Simulation summary

We ran r2SCAN on CsCl-type MgRh (Pm-3m) and found that its ΔE_f is -0.48 eV per atom.